1. MgZn3Se4 in P-43m, Nb on Mg's site, an ordered alloy: DD-RSH-CAM d_min(Nb–Se), q = +3 2.41 angstrom, magnitude of the Nb displacement from its lattice site for defect charge +3 0.02 angstrom, d_min(Nb–Se), q = +2 2.46 angstrom, magnitude of the Nb displacement from its lattice site for defect charge +2 0.01 angstrom, d_min(Nb–Se), q = 0 2.58 angstrom, magnitude of the Nb displacement from its lattice site for defect charge 0 0.23 angstrom